Simulation summary

Crystal, Functional, Remark, Result
Ti₃AlN (100)/Cu₂ZnSiTe₄ (001) Schottky contact, r2SCAN+rVV10 with HSE06 band edges, this method failed a lab check: a barrier's change between two metals on one substrate, electron barrier 0.41 eV; hole barrier 0.46 eV
arsenene/ZrNI bilayer, HSE06 with r2SCAN's spin-orbit shift, -, calculated lower sheet's gap 1.168 eV; calculated upper sheet's gap 2.117 eV